DFT results

[DFT (r2SCAN)] AlN, Li-on-Al substitution paired with an interstitial H atom, charge -1, C3v symmetry, atom: the defect's H, with 1 N and 1 Li as neighbours: bond angle N-H-Li = 179 degrees, distance H···N (to the nearest acceptor that the N-H faces) = 2.57 Å, distance N···N (to the nearest acceptor that the N-H faces) = 3.33 Å, angle N-H···N (to the nearest acceptor that the N-H faces) = 132 degrees